First-principles data

DFT (r2SCAN) predicts that ullmannite-type IrSbSe has a strong-absorption edge at α = 10 × 10⁴ cm⁻¹ of 1.969 eV, a reflectance at 589 nm of 47.57 %, a refractive index at 589 nm of 5.331, a refractive index at 193 nm of 1.873 and an imaginary part of the refractive index at 193 nm of 2.396.